Relaxed structures from a DFT study of Ge at the coincidence interface of Mo(110) with Ti-terminated TiN(111)

They can include metastable forms and reference structures, such as a clean host or a free molecule. Learned potentials proposed many of the starting structures, and made any amorphous part.

A periodic cell (GeMo83N39Ti52), relaxed in r2SCAN with the first 40 atoms held:
175
Lattice="7.2762 2.5725 0 -1.819 12.8626 0 1.4082 1.3979 23.1221" pbc="T T T"
N 3.259 3.461 18.85
N 6.189 3.461 18.849
N 0.016 13.747 18.849
N 1.681 6.017 18.855
N 4.643 6.024 18.851
N 7.595 6.029 18.851
N 3.031 8.578 18.867
N 5.992 8.583 18.862
N 7.358 11.148 18.868
N 1.496 11.155 18.86
N 4.421 11.15 18.865
N 2.935 13.741 18.851
N 5.852 13.734 18.855
Ti 1.846 2.611 20.042
Ti 4.768 2.605 20.049
Ti 3.209 5.189 20.025
Ti 6.176 5.189 20.032
Ti 1.546 7.737 20.031
Ti 4.521 7.745 20.024
Ti 7.502 7.755 20.022
Ti 2.92 10.304 20.05
Ti 5.861 10.306 20.041
Ti -0.001 10.304 20.053
Ti 1.472 12.885 20.053
Ti 4.369 12.88 20.054
Ti 5.852 15.462 20.052
Mo 3.229 3.897 22.427
Mo 5.931 3.897 22.409
Mo 2.426 6.517 22.389
Mo 5.132 6.501 22.402
Mo 7.82 6.482 22.423
Mo 1.534 9.121 22.399
Mo 4.26 9.118 22.399
Mo 6.982 9.105 22.392
Mo 0.562 11.66 22.371
Mo 3.323 11.675 22.378
Mo 6.073 11.687 22.39
Mo -0.437 14.193 22.389
Mo 2.311 14.204 22.375
Mo 5.072 14.217 22.37
Mo 0.952 1.241 1.494
Mo 0.052 3.821 1.529
Mo 2.772 3.818 1.519
Mo 5.498 3.817 1.509
Mo 1.892 6.393 1.512
Mo 4.609 6.393 1.52
Mo 0.977 8.972 1.474
Mo 3.712 8.969 1.487
Mo 6.443 8.964 1.494
Mo 0.049 11.539 1.473
Mo 2.782 11.545 1.465
Mo 5.518 11.544 1.472
Mo 1.862 14.106 1.488
Mo 4.593 14.108 1.474
Mo 1.872 2.533 3.732
Mo 4.598 2.529 3.719
Mo 0.961 5.105 3.73
Mo 3.693 5.103 3.733
Mo 6.42 5.1 3.726
Mo 0.055 7.68 3.713
Mo 2.782 7.679 3.72
Mo 5.509 7.679 3.734
Mo 1.88 10.248 3.708
Mo -0.851 10.25 3.701
Mo 4.606 10.253 3.704
Mo 0.96 12.822 3.708
Mo 3.693 12.822 3.705
Mo 5.504 15.396 3.717
Mo 0.96 8.963 5.94
Mo 3.693 8.959 5.948
Mo 6.417 8.964 5.948
Mo 0.052 11.538 5.943
Mo 2.78 11.536 5.938
Mo 4.605 14.109 5.945
Mo 0.964 1.248 5.961
Mo 0.051 3.818 5.964
Mo 2.78 3.816 5.96
Mo 5.504 3.831 5.979
Mo 1.868 6.39 5.95
Mo 4.601 6.392 5.96
Mo 5.515 11.527 5.951
Mo 1.879 14.11 5.953
Mo 4.589 10.25 8.142
Mo 1.876 10.253 8.14
Mo 1.876 2.524 8.193
Mo 4.616 2.53 8.187
Mo 0.933 5.086 8.171
Mo 3.66 5.111 8.21
Mo 6.422 5.099 8.203
Mo 0.059 7.661 8.191
Mo 2.762 7.681 8.167
Mo 5.487 7.676 8.187
Mo -0.847 10.254 8.151
Mo 0.976 12.829 8.172
Mo 3.705 12.83 8.162
Mo 5.523 15.399 8.184
Mo 1.015 1.272 10.411
Mo 2.792 3.781 10.392
Mo 5.545 3.84 10.411
Mo 4.551 6.353 10.39
Mo 7.306 6.405 10.408
Mo 3.597 8.91 10.396
Mo 6.306 8.932 10.387
Mo 0.883 8.962 10.398
Mo 5.467 11.533 10.379
Mo 0.118 11.579 10.361
Mo 2.804 11.554 10.358
Mo 1.955 14.137 10.396
Mo 4.684 14.146 10.382
Ge 1.783 6.297 10.46
Ti 1.812 2.601 12.724
Ti 4.708 2.594 12.726
Ti 3.274 5.185 12.704
Ti 6.19 5.175 12.727
Ti 1.704 7.754 12.736
Ti 0.043 10.293 12.748
Ti 1.423 12.874 12.734
Ti 4.361 12.869 12.745
Ti 5.787 15.451 12.727
Ti 0.336 5.177 12.75
Ti 4.686 7.757 12.753
Ti 3.027 10.301 12.759
Ti 6.007 10.315 12.768
N 3.26 1.738 13.928
N 1.779 4.327 13.918
N 4.696 4.325 13.916
N 7.617 4.317 13.925
N 0.233 6.906 13.909
N 3.187 6.911 13.902
N 6.129 6.902 13.916
N 1.579 9.456 13.922
N 4.544 9.47 13.92
N 0.01 12.019 13.931
N 2.947 12.022 13.93
N 5.897 12.032 13.931
N 4.359 14.596 13.93
Ti 3.224 3.465 15.121
Ti 6.154 3.456 15.126
Ti 1.707 6.05 15.125
Ti 4.64 6.042 15.119
Ti 7.571 6.039 15.13
Ti 0.144 8.605 15.134
Ti 3.093 8.613 15.133
Ti 6.043 8.617 15.134
Ti 1.515 11.171 15.132
Ti 4.466 11.171 15.139
Ti -0.018 13.745 15.123
Ti 2.912 13.74 15.125
Ti 5.849 13.741 15.128
N 1.795 2.599 16.383
N 4.72 2.598 16.385
N 3.199 5.172 16.377
N 6.136 5.172 16.38
N 1.632 7.74 16.388
N 4.584 7.742 16.385
N 7.535 7.743 16.381
N 0.068 10.311 16.397
N 3.01 10.311 16.396
N 5.957 10.313 16.397
N 1.478 12.884 16.393
N 4.408 12.885 16.397
N 5.827 15.459 16.391
Ti 1.749 4.311 17.646
Ti 4.693 4.315 17.648
Ti 3.122 6.873 17.641
Ti 6.075 6.88 17.643
Ti 1.564 9.437 17.647
Ti 4.503 9.439 17.649
Ti 7.448 9.442 17.643
Ti 7.633 4.314 17.654
Ti 0.047 12.02 17.652
Ti 2.974 12.015 17.651
Ti 5.905 12.014 17.651
Ti 1.471 14.602 17.655
Ti 4.398 14.599 17.654

A periodic cell (GeMo83N39Ti52), relaxed in r2SCAN with the first 40 atoms held:
175
Lattice="7.2762 2.5725 0 -1.819 12.8626 0 1.4082 1.3979 23.1221" pbc="T T T"
N 3.259 3.461 18.85
N 6.189 3.461 18.849
N 0.016 13.747 18.849
N 1.681 6.017 18.855
N 4.643 6.024 18.851
N 7.595 6.029 18.851
N 3.031 8.578 18.867
N 5.992 8.583 18.862
N 7.358 11.148 18.868
N 1.496 11.155 18.86
N 4.421 11.15 18.865
N 2.935 13.741 18.851
N 5.852 13.734 18.855
Ti 1.846 2.611 20.042
Ti 4.768 2.605 20.049
Ti 3.209 5.189 20.025
Ti 6.176 5.189 20.032
Ti 1.546 7.737 20.031
Ti 4.521 7.745 20.024
Ti 7.502 7.755 20.022
Ti 2.92 10.304 20.05
Ti 5.861 10.306 20.041
Ti -0.001 10.304 20.053
Ti 1.472 12.885 20.053
Ti 4.369 12.88 20.054
Ti 5.852 15.462 20.052
Mo 3.229 3.897 22.427
Mo 5.931 3.897 22.409
Mo 2.426 6.517 22.389
Mo 5.132 6.501 22.402
Mo 7.82 6.482 22.423
Mo 1.534 9.121 22.399
Mo 4.26 9.118 22.399
Mo 6.982 9.105 22.392
Mo 0.562 11.66 22.371
Mo 3.323 11.675 22.378
Mo 6.073 11.687 22.39
Mo -0.437 14.193 22.389
Mo 2.311 14.204 22.375
Mo 5.072 14.217 22.37
Mo 0.944 1.24 1.499
Mo 0.045 3.818 1.526
Mo 2.766 3.817 1.521
Mo 5.492 3.813 1.505
Mo 1.882 6.391 1.508
Mo 4.603 6.391 1.526
Mo 0.971 8.97 1.478
Mo 3.705 8.965 1.482
Mo 6.435 8.964 1.497
Mo 0.042 11.539 1.467
Mo 2.776 11.541 1.469
Mo 5.512 11.544 1.469
Mo 1.856 14.102 1.484
Mo 4.586 14.105 1.479
Mo 1.86 2.526 3.725
Mo 4.585 2.53 3.723
Mo 0.95 5.102 3.731
Mo 3.678 5.098 3.727
Mo 6.409 5.103 3.736
Mo 0.043 7.676 3.714
Mo 2.768 7.676 3.728
Mo 5.494 7.676 3.726
Mo -0.862 10.245 3.706
Mo 1.865 10.25 3.701
Mo 4.592 10.249 3.709
Mo 0.949 12.82 3.71
Mo 3.681 12.82 3.703
Mo 5.493 15.392 3.715
Mo 0.944 8.956 5.944
Mo 3.671 8.96 5.944
Mo 6.398 8.959 5.946
Mo 0.034 11.532 5.942
Mo 5.487 11.533 5.939
Mo 4.584 14.105 5.948
Mo 0.949 1.243 5.959
Mo 0.031 3.812 5.959
Mo 2.754 3.827 5.98
Mo 5.49 3.816 5.966
Mo 1.853 6.389 5.956
Mo 4.579 6.387 5.961
Mo 2.768 11.524 5.951
Mo 1.859 14.105 5.951
Mo 1.846 10.247 8.138
Mo -0.867 10.253 8.147
Mo 1.86 2.524 8.193
Mo 4.588 2.53 8.193
Mo 0.899 5.107 8.204
Mo 3.661 5.096 8.203
Mo 6.393 5.088 8.193
Mo 0.009 7.676 8.16
Mo 2.73 7.673 8.176
Mo 5.452 7.654 8.168
Mo 4.591 10.228 8.18
Mo 0.953 12.829 8.171
Mo 3.678 12.826 8.159
Mo 5.499 15.396 8.182
Mo 0.999 1.261 10.406
Mo 2.753 3.824 10.409
Mo 5.507 3.83 10.414
Mo 1.774 6.348 10.387
Mo 7.281 6.341 10.384
Mo 4.524 6.385 10.401
Mo 0.851 8.921 10.402
Mo 3.539 8.933 10.387
Mo 5.424 11.546 10.383
Mo 0.086 11.562 10.359
Mo 2.752 11.551 10.358
Mo 1.926 14.138 10.398
Mo 4.657 14.147 10.377
Ge 6.279 8.869 10.461
Ti 1.811 2.596 12.726
Ti 4.705 2.591 12.726
Ti 0.36 5.181 12.707
Ti 3.284 5.177 12.729
Ti 6.188 5.175 12.724
Ti 6.027 10.317 12.742
Ti 1.429 12.871 12.736
Ti 4.369 12.867 12.741
Ti 5.786 15.448 12.73
Ti 4.681 7.746 12.752
Ti 1.746 7.756 12.767
Ti 0.061 10.294 12.759
Ti 3.047 10.303 12.759
N 3.26 1.735 13.929
N 1.78 4.328 13.913
N 4.703 4.32 13.922
N 7.621 4.314 13.926
N 0.25 6.908 13.9
N 3.199 6.902 13.916
N 6.132 6.901 13.914
N 1.592 9.466 13.925
N 4.561 9.472 13.913
N 0.016 12.019 13.931
N 2.956 12.025 13.929
N 5.907 12.022 13.926
N 4.363 14.591 13.931
Ti 3.231 3.46 15.127
Ti 6.154 3.457 15.124
Ti 1.707 6.041 15.12
Ti 4.645 6.042 15.131
Ti 7.578 6.04 15.122
Ti 0.15 8.605 15.136
Ti 3.106 8.615 15.137
Ti 6.051 8.62 15.126
Ti 1.525 11.166 15.134
Ti 4.476 11.174 15.131
Ti -0.015 13.74 15.124
Ti 2.917 13.74 15.125
Ti 5.854 13.74 15.129
N 1.795 2.597 16.383
N 4.723 2.597 16.388
N 3.203 5.17 16.38
N 6.142 5.17 16.381
N 1.639 7.741 16.388
N 4.592 7.742 16.384
N 7.536 7.743 16.378
N 0.073 10.31 16.397
N 3.016 10.313 16.398
N 5.964 10.311 16.391
N 1.481 12.884 16.395
N 4.412 12.883 16.396
N 5.83 15.457 16.39
Ti 1.75 4.312 17.645
Ti 3.125 6.874 17.642
Ti 6.077 6.879 17.642
Ti 4.506 9.438 17.644
Ti 7.451 9.44 17.642
Ti 5.907 12.011 17.649
Ti 4.696 4.312 17.652
Ti 7.634 4.314 17.654
Ti 1.565 9.439 17.651
Ti 0.049 12.02 17.652
Ti 2.977 12.016 17.652
Ti 1.47 14.603 17.655
Ti 4.399 14.597 17.653

A periodic cell (GeMo83N39Ti52), relaxed in r2SCAN with the first 40 atoms held:
175
Lattice="7.2762 2.5725 0 -1.819 12.8626 0 1.4082 1.3979 23.1221" pbc="T T T"
N 3.259 3.461 18.85
N 6.189 3.461 18.849
N 0.016 13.747 18.849
N 1.681 6.017 18.855
N 4.643 6.024 18.851
N 7.595 6.029 18.851
N 3.031 8.578 18.867
N 5.992 8.583 18.862
N 7.358 11.148 18.868
N 1.496 11.155 18.86
N 4.421 11.15 18.865
N 2.935 13.741 18.851
N 5.852 13.734 18.855
Ti 1.846 2.611 20.042
Ti 4.768 2.605 20.049
Ti 3.209 5.189 20.025
Ti 6.176 5.189 20.032
Ti 1.546 7.737 20.031
Ti 4.521 7.745 20.024
Ti 7.502 7.755 20.022
Ti 2.92 10.304 20.05
Ti 5.861 10.306 20.041
Ti -0.001 10.304 20.053
Ti 1.472 12.885 20.053
Ti 4.369 12.88 20.054
Ti 5.852 15.462 20.052
Mo 3.229 3.897 22.427
Mo 5.931 3.897 22.409
Mo 2.426 6.517 22.389
Mo 5.132 6.501 22.402
Mo 7.82 6.482 22.423
Mo 1.534 9.121 22.399
Mo 4.26 9.118 22.399
Mo 6.982 9.105 22.392
Mo 0.562 11.66 22.371
Mo 3.323 11.675 22.378
Mo 6.073 11.687 22.39
Mo -0.437 14.193 22.389
Mo 2.311 14.204 22.375
Mo 5.072 14.217 22.37
Mo 0.959 1.244 1.5
Mo 0.06 3.825 1.524
Mo 2.781 3.822 1.522
Mo 5.505 3.821 1.505
Mo 1.9 6.396 1.508
Mo 4.619 6.398 1.527
Mo 0.983 8.976 1.477
Mo 3.718 8.973 1.482
Mo 6.45 8.971 1.497
Mo 0.058 11.545 1.467
Mo 2.79 11.548 1.469
Mo 5.524 11.551 1.467
Mo 1.87 14.11 1.486
Mo 4.6 14.113 1.478
Mo 1.888 2.54 3.727
Mo 4.614 2.537 3.727
Mo 0.976 5.114 3.73
Mo 3.708 5.112 3.731
Mo 6.439 5.109 3.734
Mo 0.066 7.685 3.707
Mo 2.791 7.69 3.722
Mo 5.521 7.686 3.723
Mo -0.839 10.258 3.71
Mo 1.89 10.259 3.704
Mo 4.619 10.259 3.707
Mo 0.974 12.831 3.712
Mo 3.706 12.832 3.704
Mo 5.523 15.405 3.712
Mo 0.978 8.979 5.941
Mo 3.712 8.974 5.941
Mo 0.073 11.55 5.944
Mo 2.802 11.551 5.934
Mo 5.529 11.55 5.933
Mo 4.627 14.123 5.949
Mo 0.996 1.245 5.978
Mo 0.069 3.829 5.96
Mo 2.798 3.829 5.966
Mo 5.534 3.829 5.967
Mo 1.889 6.403 5.954
Mo 4.619 6.402 5.959
Mo 6.432 8.985 5.962
Mo 1.898 14.124 5.952
Mo 0.059 7.686 8.145
Mo 1.896 10.25 8.136
Mo 3.748 12.866 8.142
Mo 1.897 2.544 8.192
Mo 4.639 2.555 8.191
Mo 0.969 5.11 8.188
Mo 3.705 5.113 8.195
Mo 6.442 5.113 8.198
Mo 2.783 7.684 8.163
Mo 5.517 7.685 8.175
Mo -0.814 10.265 8.167
Mo 4.591 10.279 8.172
Mo 1.032 12.825 8.2
Mo 5.551 15.413 8.194
Mo 1.03 1.257 10.41
Mo 2.78 3.82 10.406
Mo 5.55 3.831 10.413
Mo 1.824 6.368 10.387
Mo 4.558 6.362 10.386
Mo 7.303 6.375 10.401
Mo 0.959 8.979 10.392
Mo 3.669 8.953 10.385
Mo 6.389 8.952 10.386
Mo 0.154 11.579 10.378
Ge 2.876 11.641 10.39
Mo 5.574 11.565 10.373
Mo 4.703 14.135 10.396
Mo 1.954 14.181 10.384
Ti 1.807 2.597 12.727
Ti 4.705 2.588 12.725
Ti 0.341 5.176 12.735
Ti 3.272 5.176 12.729
Ti 6.184 5.172 12.727
Ti 4.665 7.748 12.739
Ti 3.004 10.292 12.724
Ti 1.41 12.873 12.703
Ti 5.786 15.455 12.733
Ti 1.697 7.741 12.759
Ti 0.024 10.289 12.767
Ti 5.991 10.306 12.764
Ti 4.367 12.885 12.756
N 3.254 1.732 13.922
N 1.774 4.326 13.917
N 4.697 4.319 13.921
N 7.613 4.314 13.929
N 0.22 6.899 13.918
N 3.176 6.905 13.91
N 6.117 6.905 13.912
N 1.571 9.462 13.923
N 4.524 9.471 13.916
N 0.007 12.021 13.931
N 2.938 12.023 13.896
N 5.887 12.027 13.942
N 4.361 14.593 13.935
Ti 3.222 3.463 15.129
Ti 6.146 3.456 15.128
Ti 1.701 6.042 15.133
Ti 4.636 6.042 15.128
Ti 7.57 6.039 15.128
Ti 0.135 8.603 15.141
Ti 3.083 8.611 15.131
Ti 6.032 8.613 15.134
Ti 1.519 11.173 15.12
Ti 4.454 11.171 15.128
Ti -0.019 13.744 15.123
Ti 2.906 13.734 15.115
Ti 5.846 13.74 15.137
N 1.791 2.598 16.384
N 4.718 2.595 16.387
N 3.197 5.168 16.382
N 6.135 5.17 16.381
N 1.628 7.741 16.39
N 4.578 7.742 16.384
N 7.526 7.742 16.382
N 0.068 10.312 16.396
N 3.004 10.312 16.392
N 5.952 10.313 16.392
N 1.476 12.883 16.392
N 4.403 12.883 16.393
N 5.826 15.458 16.391
Ti 1.748 4.31 17.647
Ti 3.122 6.873 17.642
Ti 6.074 6.878 17.645
Ti 1.561 9.438 17.649
Ti 4.501 9.438 17.644
Ti 7.447 9.439 17.644
Ti 2.974 12.017 17.649
Ti 4.692 4.315 17.652
Ti 7.632 4.314 17.654
Ti 0.047 12.02 17.652
Ti 5.902 12.011 17.651
Ti 1.47 14.602 17.653
Ti 4.396 14.598 17.654

A periodic cell (GeMo83N39Ti52), relaxed in r2SCAN with the first 40 atoms held:
175
Lattice="7.2762 2.5725 0 -1.819 12.8626 0 1.4082 1.3979 23.1221" pbc="T T T"
N 3.259 3.461 18.85
N 6.189 3.461 18.849
N 0.016 13.747 18.849
N 1.681 6.017 18.855
N 4.643 6.024 18.851
N 7.595 6.029 18.851
N 3.031 8.578 18.867
N 5.992 8.583 18.862
N 7.358 11.148 18.868
N 1.496 11.155 18.86
N 4.421 11.15 18.865
N 2.935 13.741 18.851
N 5.852 13.734 18.855
Ti 1.846 2.611 20.042
Ti 4.768 2.605 20.049
Ti 3.209 5.189 20.025
Ti 6.176 5.189 20.032
Ti 1.546 7.737 20.031
Ti 4.521 7.745 20.024
Ti 7.502 7.755 20.022
Ti 2.92 10.304 20.05
Ti 5.861 10.306 20.041
Ti -0.001 10.304 20.053
Ti 1.472 12.885 20.053
Ti 4.369 12.88 20.054
Ti 5.852 15.462 20.052
Mo 3.229 3.897 22.427
Mo 5.931 3.897 22.409
Mo 2.426 6.517 22.389
Mo 5.132 6.501 22.402
Mo 7.82 6.482 22.423
Mo 1.534 9.121 22.399
Mo 4.26 9.118 22.399
Mo 6.982 9.105 22.392
Mo 0.562 11.66 22.371
Mo 3.323 11.675 22.378
Mo 6.073 11.687 22.39
Mo -0.437 14.193 22.389
Mo 2.311 14.204 22.375
Mo 5.072 14.217 22.37
Mo 0.958 1.243 1.498
Mo 0.056 3.821 1.524
Mo 2.777 3.82 1.521
Mo 5.503 3.817 1.506
Mo 1.898 6.391 1.509
Mo 4.617 6.394 1.524
Mo 0.982 8.972 1.477
Mo 3.716 8.97 1.482
Mo 6.448 8.967 1.499
Mo 0.054 11.541 1.468
Mo 2.788 11.544 1.471
Mo 5.523 11.547 1.467
Mo 1.869 14.105 1.483
Mo 4.598 14.111 1.478
Mo 1.881 2.529 3.722
Mo 4.607 2.535 3.726
Mo 0.973 5.107 3.737
Mo 3.703 5.104 3.732
Mo 6.433 5.103 3.731
Mo 0.067 7.683 3.708
Mo 2.792 7.681 3.718
Mo 5.52 7.679 3.725
Mo 4.618 10.25 3.712
Mo -0.842 10.251 3.703
Mo 1.888 10.252 3.703
Mo 0.968 12.825 3.71
Mo 3.701 12.823 3.702
Mo 5.515 15.393 3.712
Mo 3.704 8.964 5.942
Mo 0.07 11.539 5.94
Mo 2.793 11.54 5.939
Mo 5.524 11.537 5.938
Mo 4.622 14.112 5.947
Mo 0.975 1.26 5.973
Mo 0.07 3.821 5.962
Mo 2.797 3.82 5.965
Mo 5.527 3.817 5.958
Mo 1.882 6.393 5.952
Mo 4.611 6.391 5.952
Mo 0.984 8.954 5.953
Mo 6.437 8.96 5.953
Mo 1.892 14.112 5.954
Mo 1.895 10.252 8.144
Mo 4.613 10.253 8.139
Mo 1.901 2.528 8.2
Mo 4.629 2.53 8.189
Mo 0.966 5.103 8.194
Mo 3.689 5.088 8.172
Mo 6.419 5.113 8.212
Mo 0.053 7.679 8.153
Mo 2.8 7.662 8.2
Mo 5.515 7.682 8.168
Mo -0.824 10.256 8.152
Mo 0.995 12.83 8.174
Mo 3.724 12.829 8.163
Mo 5.547 15.397 8.179
Mo 1.055 1.281 10.41
Mo 5.579 3.794 10.398
Mo 2.816 3.853 10.415
Mo 1.793 6.362 10.391
Mo 7.332 6.36 10.395
Mo 0.913 8.941 10.396
Mo 3.626 8.949 10.399
Mo 6.338 8.896 10.386
Mo 5.514 11.538 10.374
Mo 0.145 11.575 10.365
Mo 2.837 11.574 10.355
Mo 1.969 14.147 10.402
Mo 4.712 14.145 10.381
Ge 4.565 6.305 10.454
Ti 1.812 2.6 12.726
Ti 4.709 2.599 12.724
Ti 0.341 5.184 12.74
Ti 6.181 5.185 12.706
Ti 4.652 7.761 12.729
Ti 1.421 12.876 12.732
Ti 4.353 12.87 12.742
Ti 5.788 15.453 12.727
Ti 3.255 5.177 12.751
Ti 1.684 7.756 12.775
Ti 0.033 10.296 12.754
Ti 3.008 10.296 12.752
Ti 6 10.308 12.756
N 3.255 1.741 13.927
N 1.776 4.328 13.918
N 4.697 4.323 13.921
N 7.61 4.321 13.92
N 0.219 6.901 13.917
N 3.174 6.911 13.904
N 6.117 6.911 13.904
N 1.568 9.467 13.932
N 4.534 9.463 13.915
N 0.006 12.023 13.931
N 2.941 12.022 13.93
N 5.887 12.026 13.929
N 4.358 14.597 13.93
Ti 3.219 3.463 15.129
Ti 6.145 3.461 15.121
Ti 1.702 6.044 15.131
Ti 4.637 6.05 15.123
Ti 7.569 6.042 15.12
Ti 0.134 8.604 15.143
Ti 3.087 8.608 15.134
Ti 6.035 8.618 15.131
Ti 1.51 11.17 15.131
Ti 4.457 11.175 15.135
Ti -0.019 13.743 15.125
Ti 2.908 13.743 15.123
Ti 5.843 13.741 15.127
N 1.789 2.6 16.382
N 4.72 2.599 16.386
N 3.199 5.172 16.381
N 6.134 5.174 16.377
N 1.627 7.742 16.394
N 4.579 7.741 16.384
N 7.528 7.742 16.383
N 0.064 10.313 16.399
N 3.005 10.312 16.397
N 5.952 10.312 16.395
N 1.475 12.886 16.393
N 4.405 12.884 16.395
N 5.824 15.46 16.388
Ti 1.747 4.312 17.647
Ti 3.12 6.875 17.643
Ti 6.072 6.878 17.643
Ti 4.501 9.437 17.646
Ti 7.446 9.441 17.646
Ti 4.692 4.314 17.65
Ti 7.631 4.316 17.651
Ti 1.561 9.439 17.651
Ti 0.046 12.022 17.653
Ti 2.973 12.017 17.651
Ti 5.903 12.012 17.65
Ti 1.469 14.603 17.654
Ti 4.397 14.597 17.653

A periodic cell (GeMo83N39Ti52), relaxed in r2SCAN with the first 40 atoms held:
175
Lattice="7.2762 2.5725 0 -1.819 12.8626 0 1.4082 1.3979 23.1221" pbc="T T T"
N 3.259 3.461 18.85
N 6.189 3.461 18.849
N 0.016 13.747 18.849
N 1.681 6.017 18.855
N 4.643 6.024 18.851
N 7.595 6.029 18.851
N 3.031 8.578 18.867
N 5.992 8.583 18.862
N 7.358 11.148 18.868
N 1.496 11.155 18.86
N 4.421 11.15 18.865
N 2.935 13.741 18.851
N 5.852 13.734 18.855
Ti 1.846 2.611 20.042
Ti 4.768 2.605 20.049
Ti 3.209 5.189 20.025
Ti 6.176 5.189 20.032
Ti 1.546 7.737 20.031
Ti 4.521 7.745 20.024
Ti 7.502 7.755 20.022
Ti 2.92 10.304 20.05
Ti 5.861 10.306 20.041
Ti -0.001 10.304 20.053
Ti 1.472 12.885 20.053
Ti 4.369 12.88 20.054
Ti 5.852 15.462 20.052
Mo 3.229 3.897 22.427
Mo 5.931 3.897 22.409
Mo 2.426 6.517 22.389
Mo 5.132 6.501 22.402
Mo 7.82 6.482 22.423
Mo 1.534 9.121 22.399
Mo 4.26 9.118 22.399
Mo 6.982 9.105 22.392
Mo 0.562 11.66 22.371
Mo 3.323 11.675 22.378
Mo 6.073 11.687 22.39
Mo -0.437 14.193 22.389
Mo 2.311 14.204 22.375
Mo 5.072 14.217 22.37
Mo 0.949 1.245 1.496
Mo 0.05 3.822 1.529
Mo 2.769 3.823 1.516
Mo 5.495 3.818 1.509
Mo 1.888 6.396 1.515
Mo 4.608 6.397 1.521
Mo 0.974 8.974 1.474
Mo 3.709 8.972 1.485
Mo 6.44 8.968 1.493
Mo 0.046 11.543 1.47
Mo 2.779 11.548 1.465
Mo 5.514 11.549 1.472
Mo 1.86 14.108 1.488
Mo 4.592 14.111 1.472
Mo 1.87 2.534 3.732
Mo 4.597 2.541 3.717
Mo 0.958 5.113 3.728
Mo 3.691 5.11 3.733
Mo 6.42 5.112 3.729
Mo 0.046 7.688 3.718
Mo 2.774 7.686 3.718
Mo 5.503 7.686 3.726
Mo -0.859 10.257 3.702
Mo 1.872 10.256 3.703
Mo 4.598 10.255 3.703
Mo 0.956 12.83 3.708
Mo 3.687 12.829 3.711
Mo 5.502 15.402 3.716
Mo 0.955 8.973 5.938
Mo 0.048 11.547 5.936
Mo 2.774 11.546 5.933
Mo 5.497 11.55 5.94
Mo 4.595 14.118 5.947
Mo 0.958 1.259 5.955
Mo 0.041 3.827 5.963
Mo 2.775 3.827 5.965
Mo 5.512 3.815 5.98
Mo 1.864 6.4 5.955
Mo 4.59 6.4 5.957
Mo 3.675 8.983 5.958
Mo 6.41 8.974 5.95
Mo 1.87 14.12 5.953
Mo -0.867 10.246 8.138
Mo 4.576 10.256 8.143
Mo 0.982 12.863 8.144
Mo 1.87 2.549 8.193
Mo 4.603 2.547 8.195
Mo 0.937 5.112 8.19
Mo 3.673 5.111 8.195
Mo 6.404 5.113 8.191
Mo 0.024 7.684 8.155
Mo 2.752 7.685 8.167
Mo 5.479 7.683 8.181
Mo 1.834 10.277 8.176
Mo 3.695 12.835 8.174
Mo 5.538 15.393 8.205
Mo 0.977 1.306 10.391
Mo 2.755 3.816 10.409
Mo 5.506 3.816 10.411
Mo 1.788 6.356 10.383
Mo 4.523 6.366 10.392
Mo 7.267 6.379 10.399
Mo 6.336 8.943 10.39
Mo 0.904 8.962 10.389
Mo 3.626 8.962 10.395
Ge 0.103 11.643 10.393
Mo 2.813 11.569 10.367
Mo 5.483 11.564 10.377
Mo 1.914 14.118 10.405
Mo 4.651 14.15 10.384
Ti 1.807 2.588 12.723
Ti 4.706 2.593 12.729
Ti 0.351 5.173 12.733
Ti 3.275 5.171 12.728
Ti 6.182 5.169 12.725
Ti 1.717 7.742 12.749
Ti 4.681 7.743 12.743
Ti 0.063 10.285 12.725
Ti 5.783 15.446 12.704
Ti 3.043 10.294 12.773
Ti 6.018 10.303 12.761
Ti 1.447 12.885 12.752
Ti 4.37 12.864 12.754
N 3.266 1.731 13.931
N 1.779 4.321 13.917
N 4.699 4.316 13.924
N 7.617 4.307 13.919
N 0.237 6.9 13.914
N 3.185 6.901 13.911
N 6.128 6.898 13.914
N 1.583 9.463 13.925
N 4.552 9.464 13.925
N 0.014 12.018 13.897
N 2.958 12.023 13.941
N 5.911 12.027 13.925
N 4.366 14.593 13.928
Ti 3.225 3.456 15.127
Ti 6.155 3.455 15.123
Ti 1.707 6.04 15.131
Ti 4.643 6.038 15.13
Ti 7.575 6.035 15.13
Ti 0.146 8.605 15.133
Ti 3.097 8.607 15.14
Ti 6.043 8.612 15.135
Ti 1.521 11.168 15.127
Ti 4.473 11.171 15.139
Ti -0.015 13.734 15.115
Ti 2.921 13.739 15.135
Ti 5.867 13.743 15.117
N 1.794 2.594 16.384
N 4.723 2.595 16.388
N 3.201 5.166 16.381
N 6.139 5.168 16.382
N 1.634 7.739 16.389
N 4.585 7.739 16.386
N 7.534 7.738 16.383
N 0.07 10.312 16.394
N 3.014 10.312 16.395
N 5.962 10.312 16.394
N 1.479 12.883 16.391
N 4.415 12.885 16.395
N 5.83 15.456 16.39
Ti 1.749 4.311 17.649
Ti 4.694 4.313 17.65
Ti 3.124 6.872 17.643
Ti 6.076 6.878 17.643
Ti 1.564 9.438 17.646
Ti 4.505 9.436 17.647
Ti 7.451 9.439 17.643
Ti 5.906 12.013 17.649
Ti 7.634 4.313 17.653
Ti 0.049 12.021 17.65
Ti 2.976 12.014 17.652
Ti 1.47 14.602 17.655
Ti 4.4 14.597 17.653
